CaNbVO6 in Cm was studied in r2SCAN (remark: doubtful), where its hole mass (harmonic mean over directions) equals 4.235 m_e.
Cu3Zn2Al in Cmmm (at the lattice parameters of Au3Zn2Al) was studied in PBEsol, where its density of states within about 0.2 eV of the Fermi level equals 0.246 states/eV per atom.